| Compound | Space group | Functional | Formation energy [eV per atom] |
|---|---|---|---|
| HfScN2 | P63/mmc | r2SCAN+rVV10 | -2.1 |